First-principles data

PBE+D3(BJ) gives WMoS2Te2 (space group P3m1) (biaxially strained by -2% in the (0001) plane) an elastic strain energy of 12.26 meV per atom and a mean biaxial stress (tension positive) of -4.871 GPa.
PET-OMat-S (machine-learned potential) predicts that Mo3Ru6Ni (space group P3m1) (+0.5% uniaxial strain parallel to [1-100]) has an elastic strain energy of -0.015 meV per atom and a uniaxial stress (+ tensile, − compressive) of 1.026 GPa.
PET-MAD-S 1.6 (machine-learned potential) gives Li2TaNbO6 (space group R-3) (under biaxial strain of +2% in the (0001) plane, other dimensions fixed) an elastic strain energy of 7.909 meV per atom and a mean biaxial stress (tension positive) of 5.755 GPa.
SevenNet-l3i5 (machine-learned potential) predicts that LaYAl2O6 (space group P4/mmm) (uniaxially strained by +1.6% along [001], zero transverse strain) has an elastic strain energy of 2.635 meV per atom and a uniaxial stress (+ tensile, − compressive) of 4.869 GPa.
SevenNet-l3i5+D3(BJ) (machine-learned potential) predicts that Ba2SrTi3O9 (space group Pmm2) (-1% uniaxial strain along [100]) has an elastic strain energy of 0.849 meV per atom and a uniaxial stress (+ tensile, − compressive) of -2.125 GPa.
GGA-PBE gives a two-dimensional crystal of CdCoBr4 (under an in-plane biaxial strain of -1%) (remark: doubtful) an elastic strain energy of 1.200 meV per atom.
GGA-PBEsol predicts that NaInS2 (space group R-3m) (+3% biaxial strain in the (0001) plane, other dimensions held) has an elastic strain energy of 15.66 meV per atom and a mean biaxial stress (tension positive) of 3.775 GPa.
GGA-PBEsol predicts that In5P2As3 (space group Imm2) (+0.75% biaxial strain in the (010) plane) has an elastic strain energy of 0.858 meV per atom and a mean biaxial stress (tension positive) of 0.849 GPa.
GGA-PBEsol predicts that clinoenstatite (magnesium metasilicate) (under biaxial strain of +1.6% in the (010) plane, other dimensions fixed) has an elastic strain energy of 4.550 meV per atom and a mean biaxial stress (tension positive) of 4.132 GPa.
PET-MAD-S 1.6 (machine-learned potential) predicts that BaIn4Si3 (space group P4/mmm) (+2.4% uniaxial strain parallel to [100]) has an elastic strain energy of 0.908 meV per atom and a uniaxial stress (+ tensile, − compressive) of 0.487 GPa.
GFN1-xTB (tight binding) predicts that In3GaN4 (space group Pm) (biaxially strained by +1% in the (010) plane) has an elastic strain energy of 1.569 meV per atom and a mean biaxial stress (tension positive) of 1.410 GPa.
GGA-PBEsol predicts that Co3Ag (space group Pmmm) (under biaxial strain of +3% in the (001) plane, other dimensions fixed) (remark: doubtful) has an elastic strain energy of 26.33 meV per atom.
DFT-LDA predicts that HfZrO4 (space group P-4m2) (+0.8% uniaxial strain along [110]) has an elastic strain energy of 0.921 meV per atom and a uniaxial stress (+ tensile, − compressive) of 3.804 GPa.
PET-OMAD-S (machine-learned potential) gives 8H-carborundum (-3% uniaxial strain parallel to [0001]) an elastic strain energy of 15.29 meV per atom and a uniaxial stress (+ tensile, − compressive) of -15.84 GPa.
MACE-MPA-0 (machine-learned potential) gives delafossite-type copper tantalum nitride (under biaxial strain of +2.4% in the (0001) plane, other dimensions fixed) an elastic strain energy of 20.93 meV per atom and a mean biaxial stress (tension positive) of 10.32 GPa.
GGA-PBE predicts that hexagonal lanthanum(III) chloride (space group P63/m) (under biaxial strain of +3.6% in the (0001) plane, other dimensions fixed) has an elastic strain energy of 10.50 meV per atom and a mean biaxial stress (tension positive) of 1.683 GPa.
SevenNet-l3i5 (machine-learned potential) predicts that LuYNi4Si4 (space group C2/m) (under biaxial strain of +1.5% in the (001) plane, other dimensions fixed) has an elastic strain energy of 6.414 meV per atom and a mean biaxial stress (tension positive) of 4.466 GPa.
GGA-PBE predicts that TiCoSi (space group P-62m) (under biaxial strain of -3.6% in the (11-20) plane, other dimensions fixed) (remark: doubtful) has an elastic strain energy of 51.72 meV per atom.
MACE-MPA-0 (machine-learned potential) predicts that cubic lanthanum(III) hydride (uniaxially strained by +1% along [110], zero transverse strain) has an elastic strain energy of 0.589 meV per atom and a uniaxial stress (+ tensile, − compressive) of 1.734 GPa.
PET-OMAD-S (machine-learned potential) gives Rb2Mg8YLuSb8 (space group C2/m) (biaxially strained by -2% in the (001) plane) an elastic strain energy of 5.693 meV per atom and a mean biaxial stress (tension positive) of -1.585 GPa.
GGA-PBEsol predicts that Ge7Si (space group Pmm2) (+3% biaxial strain in the (100) plane) has an elastic strain energy of 18.67 meV per atom and a mean biaxial stress (tension positive) of 4.137 GPa.
rigid-ion Morse (force field) gives GeSi3O8 (space group C2) (-1.2% biaxial strain in the (001) plane) an elastic strain energy of 0.594 meV per atom and a mean biaxial stress (tension positive) of -0.572 GPa.
PET-OMat-S (machine-learned potential) gives HfTiW4 (space group F-43m) ([001], [110] shear strain component = +4.5%) an elastic strain energy of 11.95 meV per atom and a shear stress σs of 4.727 GPa.
SevenNet-l3i5 (machine-learned potential) gives TaNb3Se8 (space group P2/m) (biaxially strained by +0.5% in the (100) plane) an elastic strain energy of 0.434 meV per atom and a mean biaxial stress (tension positive) of 0.613 GPa.